An O atom (bonded to 3 Ga; to 3 Ga and 1 Zn without the defect; 3.94 Å from the defect) at interstitial H (charge -1; as H on metal; nearest metals Zn at 1.9 Å, In at 1.9 Å, Ga at 2.6 Å, In at 2.8 Å and Zn at 2.8 Å) in amorphous In-Ga-Zn oxide (In:Ga:Zn = 1:3:2) was studied in DFT (r2SCAN) (remark: such values missed their lab check; a learned potential made the glass; usually not the lowest form at this charge; includes a lasting rearrangement of the glass), where its ¹⁷O QCC (C_Q) equals 4.86 MHz and its quadrupolar asymmetry equals 0.40.
An O atom (bonded to 1 In and 3 Zn; to 1 In and 4 Zn without the defect; 2.88 Å from the defect) at an O vacancy holding one H (charge +1; as H on metal; the missing O was bonded to 2 In, 1 Ga and 1 Zn; nearest metals In at 2.0 Å, In at 2.2 Å, Ga at 2.3 Å, Zn at 2.9 Å and Ga at 3.3 Å) in amorphous In-Ga-Zn oxide (In:Ga:Zn = 3:1:2) was studied in LAK on r2SCAN geometries (remark: such values missed their lab check; a learned potential made the glass), where its ¹⁷O QCC (C_Q) equals 1.63 MHz.
Within DFT (r2SCAN), an O atom (bonded to 1 In and 3 Zn; 2.80 Å from the defect) at interstitial H (charge -1; as a hydroxyl; nearest metals Zn at 2.3 Å, In at 2.5 Å, In at 2.6 Å, In at 2.8 Å and In at 2.8 Å) in amorphous In-Zn oxide (In:Zn = 1:1) (remark: such values missed their lab check; a learned potential made the glass; metals trap two of the electrons, and in HSE06 such forms are almost never as stable as charge +1; includes a lasting rearrangement of the glass) is found to have a ¹⁷O QCC (C_Q) of 2.11 MHz and a quadrupolar asymmetry of 0.42.
An O atom (bonded to 1 Ga and 2 Zn at 1.81 to 1.98 Å) in amorphous In-Ga-Zn-O (In:Ga:Zn = 2:1:1) (sample 3, generated by quenching, no defect introduced) was studied in LAK on r2SCAN geometries (remark: such values missed their lab check; a learned potential made the glass; the sign means little, as η is near 1), where its ¹⁷O QCC (C_Q) equals -3.96 MHz.
Within LAK on r2SCAN geometries, an O atom (bonded to 1 In and 3 Zn; 3.84 Å from the defect) at interstitial H (charge +1; as a hydroxyl; nearest metals Zn at 2.2 Å, Ga at 2.4 Å, Zn at 2.6 Å, Zn at 2.7 Å and In at 2.7 Å) in amorphous InGaZnO4 (cooled at 270 K/ps) (remark: such values missed their lab check; a learned potential made the glass) is found to have a ¹⁷O QCC (C_Q) of 1.58 MHz.
Within DFT (r2SCAN), an O atom (bonded to 3 In; 3.11 Å from the defect) at interstitial H (charge -1; as H on metal; nearest metals In at 1.9 Å, In at 2.1 Å, In at 3.6 Å, In at 3.7 Å and In at 3.8 Å) in amorphous indium-zinc oxide (2:1 In:Zn) (remark: such values missed their lab check; a learned potential made the glass; usually not the lowest form at this charge) is found to have a ¹⁷O QCC (C_Q) of 4.68 MHz and a quadrupolar asymmetry of 0.81.
Within DFT (r2SCAN), an O atom (bonded to 3 In and 1 Zn at 1.97 to 2.33 Å) in amorphous In-Ga-Zn oxide (In:Ga:Zn = 4:1:1) (defect-free, quenched sample 1) (remark: such values missed their lab check; a learned potential made the glass) is found to have a ¹⁷O QCC (C_Q) of -3.43 MHz and a quadrupolar asymmetry of 0.63.
An O atom (bonded to 3 In and 1 Zn at 1.97 to 2.43 Å) in amorphous In-Ga-Zn-O (In:Ga:Zn = 10:1:1) (sample 3, generated by quenching, no defect introduced) was studied in HSE06 on r2SCAN geometries (remark: such values missed their lab check; a learned potential made the glass), where its ¹⁷O QCC (C_Q) equals 3.25 MHz.
An O atom (bonded to 2 In and 2 Zn at 1.94 to 2.15 Å) in amorphous In-Ga-Zn oxide (In:Ga:Zn = 1:2:1) (defect-free, quenched sample 1) was studied in DFT (r2SCAN) (remark: such values missed their lab check; a learned potential made the glass; the sign means little, as η is near 1), where its ¹⁷O QCC (C_Q) equals 1.39 MHz and its quadrupolar asymmetry equals 0.98.
An O atom (bonded to 2 In and 1 Ga; 2.55 Å from the defect) at interstitial H (charge -1; as H on metal; nearest metals Ga at 1.5 Å, Ga at 2.1 Å, In at 2.8 Å, Ga at 2.8 Å and In at 2.9 Å) in amorphous In-Ga oxide (In:Ga = 1:2) was studied in DFT (r2SCAN) (remark: such values missed their lab check; a learned potential made the glass; usually not the lowest form at this charge), where its ¹⁷O QCC (C_Q) equals 5.44 MHz and its quadrupolar asymmetry equals 0.50.
An O atom (bonded to 2 Ga and 1 Zn at 1.81 to 1.99 Å) in amorphous In-Ga-Zn-O (In:Ga:Zn = 1:3:6) (sample 4, generated by quenching, no defect introduced) was studied in r2SCAN with semicore states (remark: such values missed their lab check; a learned potential made the glass), where its ¹⁷O QCC (C_Q) equals 5.16 MHz.
Within HSE06 on r2SCAN geometries, an O atom (bonded to 2 Ga and 1 Zn; 3.74 Å from the defect) at an O vacancy holding one H (charge +1; as H on metal; the missing O was bonded to 3 Ga; nearest metals Ga at 1.8 Å, Ga at 2.0 Å, Ga at 2.3 Å, Ga at 3.3 Å and Zn at 3.4 Å) in amorphous gallium-zinc oxide (2:1 Ga:Zn) (remark: such values missed their lab check; a learned potential made the glass; the sign means little, as η is near 1) is found to have a ¹⁷O QCC (C_Q) of -4.63 MHz.
Within r2SCAN with semicore states, an O atom (bonded to 3 In at 2.00 to 2.13 Å) in amorphous indium-gallium oxide (1:1 In:Ga) (sample 4, generated by quenching, no defect introduced) (remark: such values missed their lab check; a learned potential made the glass) is found to have a ¹⁷O QCC (C_Q) of 4.15 MHz.
Within HSE06 on r2SCAN geometries, an O atom (bonded to 3 In and 1 Zn; 3.08 Å from the defect) at interstitial H (charge +1; as a hydroxyl; nearest metals Ga at 2.4 Å, In at 2.6 Å, Zn at 2.6 Å, Ga at 2.8 Å and In at 3.1 Å) in amorphous In-Ga-Zn-O (In:Ga:Zn = 3:2:1) (remark: such values missed their lab check; a learned potential made the glass) is found to have a ¹⁷O QCC (C_Q) of 3.95 MHz.
Within HSE06 on r2SCAN geometries, an O atom (bonded to 1 In and 3 Zn; 3.09 Å from the defect) at interstitial H (charge -1; as H on metal; nearest metals Zn at 1.6 Å, Zn at 1.9 Å, In at 2.9 Å, Zn at 3.0 Å and Zn at 3.0 Å) in amorphous indium-zinc oxide (1:3 In:Zn) (remark: such values missed their lab check; a learned potential made the glass; usually not the lowest form at this charge) is found to have a ¹⁷O QCC (C_Q) of 3.50 MHz.
An O atom (bonded to 3 Ga; 3.53 Å from the defect) at interstitial H (charge -1; as H on metal; nearest metals Ga at 1.6 Å, Ga at 2.0 Å, Ga at 2.7 Å, Ga at 2.8 Å and Ga at 3.2 Å) in amorphous Ga2O3 (a-Ga2O3) was studied in HSE06 on r2SCAN geometries (remark: such values missed their lab check; a learned potential made the glass; usually not the lowest form at this charge), where its ¹⁷O QCC (C_Q) equals 5.47 MHz.
Within DFT (r2SCAN), an O atom (bonded to 1 In and 3 Zn; 3.85 Å from the defect) at an O vacancy holding one H (charge +1; as H on metal; the missing O was bonded to 4 Zn; nearest metals Zn at 1.8 Å, Zn at 1.8 Å, Zn at 2.4 Å, Zn at 2.9 Å and Zn at 3.1 Å) in amorphous indium-zinc oxide (1:5 In:Zn) (remark: such values missed their lab check; a learned potential made the glass) is found to have a ¹⁷O QCC (C_Q) of 1.93 MHz and a quadrupolar asymmetry of 0.36.
An O atom (bonded to 2 In and 1 Zn; to 2 In, 1 Ga and 1 Zn without the defect; 1.78 Å from the defect) at an O vacancy (charge +2; the missing O was bonded to 2 In and 2 Zn; nearest metals Zn at 1.9 Å, In at 2.2 Å, In at 2.3 Å, Zn at 2.6 Å and Ga at 3.2 Å) in amorphous In-Ga-Zn-O (In:Ga:Zn = 5:1:6) was studied in DFT (r2SCAN) (remark: such values missed their lab check; a learned potential made the glass), where its ¹⁷O QCC (C_Q) equals 5.14 MHz and its quadrupolar asymmetry equals 0.21.
Within HSE06 on r2SCAN geometries, an O atom (bonded to 4 In; 3.12 Å from the defect) at interstitial H (charge +1; as a hydroxyl; nearest metals In at 2.6 Å, In at 2.6 Å, In at 2.6 Å, In at 3.1 Å and In at 3.5 Å) in amorphous In2O3 (a-In2O3) (remark: such values missed their lab check; a learned potential made the glass) is found to have a ¹⁷O QCC (C_Q) of 2.92 MHz.
An O atom (bonded to 2 In and 1 Ga; 2.83 Å from the defect) at an O vacancy holding two H (charge +2; as one H on metal and a hydroxyl; the missing O was bonded to 1 In and 2 Ga; nearest metals In at 1.8 Å, Ga at 1.8 Å, Ga at 2.7 Å, Ga at 2.9 Å and Ga at 3.5 Å) in amorphous indium-gallium oxide (3:1 In:Ga) was studied in LAK on r2SCAN geometries (remark: such values missed their lab check; a learned potential made the glass), where its ¹⁷O QCC (C_Q) equals 5.03 MHz.
An O atom (bonded to 1 In, 1 Ga and 1 Zn at 1.87 to 2.21 Å) in amorphous In-Ga-Zn-O (In:Ga:Zn = 1:4:1) (sample 1, generated by quenching, no defect introduced) was studied in LAK on r2SCAN geometries (remark: such values missed their lab check; a learned potential made the glass), where its ¹⁷O QCC (C_Q) equals 4.40 MHz.
An O atom (bonded to 2 In and 2 Zn; 3.72 Å from the defect) at interstitial H (charge -1; as a hydroxyl; nearest metals Ga at 2.5 Å, Zn at 2.6 Å, Zn at 2.6 Å, In at 2.6 Å and Zn at 2.7 Å) in amorphous In-Ga-Zn-O (In:Ga:Zn = 1:1:4) was studied in DFT (r2SCAN) (remark: such values missed their lab check; a learned potential made the glass; it may ionize in a larger cell; metals trap two of the electrons, and in HSE06 such forms are almost never as stable as charge +1), where its ¹⁷O QCC (C_Q) equals -3.12 MHz and its quadrupolar asymmetry equals 0.77.